Calculated properties

When wurtzite GaAs in P63mc (at 600 K) is calculated with r2SCAN meta-GGA, the cubic forces at classical thermal displacements percent of harmonic is 23, the four phonon percent of heat carrying phonons scattering is 18 and the tunnelling percent of conductivity is 0.00.

When monoclinic Al2Se2S in No. 12 (T = 300 K) is calculated with r²SCAN+rVV10, the lattice thermal conductivity is 5.2 W/(m K), the isotopically pure lattice thermal conductivity is 5.3 W/(m K), the lattice thermal conductivity in 100 nm grains is 3.3 W/(m K), the lattice thermal diffusivity is 3.2 mm²/s, the isochoric heat capacity is 1.63 MJ/(m³ K) and the heat capacity weighted anharmonic linewidth percent of frequency is 3.0.

We ran r2SCAN meta-GGA on orthorhombic AgCrSnS4 in No. 74 (T = 300 K) and found that its frequency below which heat is carried in 100 nm grains (50%) is 52 cm-1 and its frequency below which heat is carried in 100 nm grains (90%) is 207 cm-1.

When trigonal YbMg2Bi2 in No. 164 is calculated with r²SCAN + SOC (remark: The undoped crystal's own electrons and holes change the coefficient by 10 μV/K or more up to 10²¹ per cm³ at 300 K, up to 10²¹ at 600 K and up to 10²¹ at 900 K, and the second set's often at heavier doping and lower temperature too. Those values, of which some even have their sign reversed, hang on the overlap, and on giving electrons and holes the same relaxation time. r2SCAN can close a real gap; The holes are so heavy that they may hop rather than move in bands, which the calculation assumes), the undoped conductivity over relaxation time (a, 300 K) is 32 ×10¹⁸ per Ω m s, the undoped conductivity over relaxation time (a, 600 K) is 67 ×10¹⁸ per Ω m s, the undoped conductivity over relaxation time (a, 900 K) is 100 ×10¹⁸ per Ω m s, the undoped conductivity over relaxation time (c, 300 K) is 7.1 ×10¹⁸ per Ω m s, the undoped conductivity over relaxation time (c, 600 K) is 13 ×10¹⁸ per Ω m s and the undoped conductivity over relaxation time (c, 900 K) is 20 ×10¹⁸ per Ω m s.

When tetragonal Ag3Ga2AlSe6 in No. 82 is calculated with r2SCAN meta-GGA, the specific heat at 300 K is 0.295 J/(g K).

We ran r2SCAN meta-GGA on Mg2ZnWN4 in I-42m (at 600 K) and found that its lattice thermal conductivity is 17 W/(m K), its isotopically pure lattice thermal conductivity is 17 W/(m K), its lattice thermal conductivity in 100 nm grains is 9.3 W/(m K), its lattice thermal diffusivity is 5.8 mm²/s, its isochoric heat capacity is 2.98 MJ/(m³ K) and its heat capacity weighted anharmonic linewidth percent of frequency is 2.5.

We ran r2SCAN meta-GGA on orthorhombic Mo2C in No. 58 and found that its plasma energy (a) is 7.1 eV, its plasma energy (b) is 5.4 eV and its plasma energy (c) is 5.6 eV.

When monoclinic SrAgF4 in No. 12 is calculated with r2SCAN meta-GGA (remark: without LO-TO splitting), the highest zone-center phonon frequency is 425 cm⁻¹.